CoNiO2 [R-3m, no. 166] by hybrid DFT (HSE06) -> net magnetic moment μ 0.25 μ_B/atom